Computed values

[PBE+D3(BJ)] Ga4Se3S (P3m1, no. 156), (0001) biaxial strain, ε = -2%: effective mass of electrons = 0.43 m_0
[GFN1-xTB (tight binding)] WMoS4 (Pm, no. 6), (001) biaxial strain, ε = +1% (remark: doubtful): effective mass of electrons = 0.72 m_0
[DFT (PBEsol)] PbAl2ZrO6 (R32, no. 155): effective mass of electrons = 1.29 m_0
[DFT (PBEsol)] Li2Cu2SeTe (P4mm): effective mass of electrons = 0.24 m_0
[GLLB-SC] TiSiC2 (R3m, no. 160), [11-20] axis strained uniaxially by +0.8% (remark: doubtful: the k-points may have missed a band edge, or a crossing of bands): effective mass of electrons = 1.13 m_0
[DFT (PBE)] ZnSiO3 (zinc metasilicate) (Cm, no. 8): effective mass of electrons = 0.32 m_0
[GFN1-xTB (tight binding)] Mo4S5Se3 (P3m1), -1% biaxial strain in the (0001) plane (remark: doubtful: it relaxed to a cell whose proportions differ from the given one's by over 8%): effective mass of electrons = 0.83 m_0
[DFT-LDA] Si8CGe7 (C2), +0.75% biaxial strain in the (001) plane: effective mass of electrons = 0.27 m_0
[rev-vdW-DF2] Sn2Ge2Se3Te (Pm, no. 6), [010] axis strained uniaxially by -0.8% (remark: doubtful: the gap is so narrow that the bands may be inverted): effective mass of electrons = 0.29 m_0
[r2SCAN+D3(BJ)-ATM] YScSi2O7 (C2), +3.6% biaxial strain in the (001) plane (remark: doubtful): effective mass of electrons = 1.29 m_0
[PBE+D3(BJ)] ZnIn2Se4 (Aem2): effective mass of electrons = 0.10 m_0
[optB88-vdW] SrCaAsI (Pmm2), -0.5% biaxial strain in the (001) plane: effective mass of electrons = 0.27 m_0
[DFT (PBEsol)] AlN (Fm-3m), at 3 GPa: effective mass of electrons = 0.39 m_0
[DFT-LDA] Li8TiO6 (R-3, no. 148) (remark: doubtful): effective mass of electrons = 3.44 m_0
[DFT-LDA] KNa2PS4 (I-42m, no. 121): effective mass of electrons = 0.61 m_0
[r2SCAN meta-GGA] GeSi4C5 (Imm2, no. 44), constrained to the SnSi4C5 lattice (remark: doubtful): effective mass of electrons = 0.30 m_0